Simulation summary

hexagonal CdAuLa [P6̄2m], gap: HSE06, wavelength: 193, period: 100, width: 30, height: 150 / PBEsol, with independent particles / film's refractive index n at 193 nm 1.28 / film's extinction coefficient k at 193 nm 1.84
rhombohedral CaNiC₂O₆ [R3̄], gap: G0W0, wavelength: 193, period: 100, width: 30, height: 150 / r2SCAN+U with the gap of VASP's G0W0 from r2SCAN, with independent particles / film's refractive index n at 193 nm 1.93 / film's extinction coefficient k at 193 nm 0.21
rhombohedral La₃O₃Se [R3̄], gap: G0W0, wavelength: 193, period: 100, width: 30, height: 150 / r2SCAN+rVV10 with the gap of G0W0 from r2SCAN, with independent particles / film's refractive index n at 193 nm 2.43 / film's extinction coefficient k at 193 nm 1.15
ZnIn2SnSb4 [I-42m], gap: own, wavelength: 193, period: 100, width: 30, height: 150 / r2SCAN+rVV10, with independent particles / film's refractive index n at 193 nm 0.81 / film's extinction coefficient k at 193 nm 2.10